Calculations on K3Mn4Co4As7 [P4/mmm] with DFT (r2SCAN) yield a calculated bandgap energy of 0.00 eV.